{"formula": "amorphous Ga2O3 (a-Ga2O3)", "case": "metal with the most spin at an O vacancy holding one H (charge 0; with one electron trapped on metals)", "xc": "HSE06 on r2SCAN geometries", "remark": "not checked against measurements; a learned potential made the glass; this method's Ga and In couplings were 30 to 70% too small in two measured radicals; the isotropic part lacks core polarization; such forms are almost never the stable ones; some sites may ionize in a larger cell", "isotropic ⁶⁹Ga hyperfine coupling (mean over 23 sites where that is Ga) [MHz]": 2647, "isotropic ⁶⁹Ga hyperfine coupling (lowest of 23 sites where that is Ga) [MHz]": 1015, "isotropic ⁶⁹Ga hyperfine coupling (highest of 23 sites where that is Ga) [MHz]": 4727, "scatter (1σ) of the isotropic ⁶⁹Ga hyperfine coupling (over 23 sites where that is Ga) [MHz]": 1137, "isotropic ⁶⁹Ga hyperfine coupling (mean over the 11 sites where it's bonded to 3 O) [MHz]": 2558, "isotropic ⁶⁹Ga hyperfine coupling (mean over the 5 sites where it's bonded to 3 O and 1 H) [MHz]": 2902}